{"formula": "trigonal HfTiInN", "sg": "P-3m1", "xc": "DFT-r2SCAN", "κ-weighted median phonon MFP (r2SCAN, BTE, 300 K) [nm]": 33.6, "fractional four-phonon contribution to the inverse lifetime of heat-carrying phonons at room temperature from Boltzmann transport theory at the r2SCAN level [%]": 8.7}
{"formula": "rhombohedral Nd4HgS2", "sg": "R-3m", "xc": "DFT-r2SCAN", "E_form [eV per atom]": -1.42}
{"formula": "Zn2SiO4-III", "sg": "Pnma", "case": "temperature: 300", "xc": "Boltzmann equation in PET-MAD, on a structure that the potential relaxed and DFT didn't", "isotropic average of the lattice thermal conductivity κl at room temperature from MLP-based BTE calculations [W/m-K]": 10.57, "lattice thermal conductivity (LTC) along the highest-LTC direction, MLFF-based BTE, 300 K [W/m-K]": 11.99, "lattice thermal conductivity along the least conductive direction at room temperature (BTE, machine-learned potential) [W/m-K]": 8.47, "ratio of κL along the most conductive direction to that along the least conductive at room temperature (Boltzmann transport, ML interatomic potential)": 1.42, "isotopically pure mean κL at room temperature (MLIP, BTE) [W/m-K]": 10.81, "MLIP-BTE average phonon linewidth normalized by frequency at room temperature [%]": 1.31}
{"formula": "orthorhombic CrCoSi", "sg": "Pnma", "xc": "DFT-r2SCAN", "computed direct gap Eg^dir [eV]": 0.42}